Calculations on ordered Hf₀.₅Ti₀.₅AgGe₂ [P4mm, tetragonal] with r²SCAN yield a number of electrons in occupied 4s states per Ge atom of 1.4, an occupied Ge 4s band center relative to the Fermi level of -8.51 eV, a number of electrons in occupied 4p states per Ge atom of 2.9 and an occupied Ge 4p band center relative to the Fermi level of -3.22 eV.
Calculations on Ti₄Ag₃YO₁₂ [Im3̄, cubic] with r²SCAN yield a modulus of elasticity in shear of 90.3 GPa, an E of 237 GPa, a Poisson ratio (ν) of 0.31, a calculated density of 6.04 g/cm³, a bulk modulus of elasticity of 213 GPa and a universal anisotropy index (5G_V/G_R + K_V/K_R − 6) of 0.05.
Calculations on CdCaCs₂I₆ [P3̄m1, trigonal] with r²SCAN yield a non-SOC r2SCAN band gap of 2.71 eV.
With r2SCAN+rVV10, we obtain for AuGdEuTe₃ [P2₁/m, monoclinic] a Te 5p contribution to N(E_F) in states per eV per Te atom of 0.009.
Calculations on GaSn4Se6 [Cc] with HSE06 yield a calculated E_g of 0.00 eV.
With r2SCAN+U shifted to the HSE06 gap, we obtain for CrFeAc₂O₆ [P4/mmm, tetragonal] a n_⊥c (λ = 589 nm) of 2.27 and a n (E ∥ c, λ = 589 nm) of 2.25.
With HSE06, we obtain for Ga₂Ba₅As₆ [Pbam, orthorhombic] a calculated direct gap E_g^dir of 0.35 eV, a calculated band gap including spin-orbit coupling of 0.32 eV and a calculated minimum direct band gap with spin-orbit coupling of 0.33 eV.
With r²SCAN, we obtain for InRhRuSc [F4̄3m, cubic] a free-carrier plasma energy without interband screening of 4.84 eV, a lowest bulk plasmon energy of 13.26 eV, a LSPR quality factor −ε′/ε″ (λ = 633 nm) of 0.01, a solar absorptance α_s (opaque) of 47 %, a luminous transmittance of a 10 nm thick film of 33 % and an interband ε_2 averaged over 800–2500 nm of 21.